{"formula": "Ti2SiC MAX phase", "xc": "r2SCAN", "ρ [g/cc]": 4.39, "E_hull (compound itself excluded from the hull) [meV atom⁻¹]": 34, "crystal binding energy relative to isolated atoms [eV/atom]": 6.27, "total density of states (TDOS) at EF [per eV per atom]": 0.36}
{"formula": "Mn2Pd", "sg": "Pmma, no. 51", "xc": "r2SCAN", "ρ [g/cc]": 8.13, "E_hull (compound itself excluded from the hull) [meV atom⁻¹]": 17, "crystal binding energy relative to isolated atoms [eV/atom]": 3.87, "total density of states (TDOS) at EF [per eV per atom]": 0.44}
{"formula": "V2CuSn", "sg": "Imm2, no. 44", "xc": "r2SCAN", "ρ [g/cc]": 7.63, "E_hull (compound itself excluded from the hull) [meV atom⁻¹]": 192, "crystal binding energy relative to isolated atoms [eV/atom]": 4.06, "total density of states (TDOS) at EF [per eV per atom]": 0.56}
{"formula": "NiZrWN4", "sg": "P2/c", "xc": "r2SCAN", "ρ [g/cc]": 7.64, "crystal binding energy relative to isolated atoms [eV/atom]": 5.89}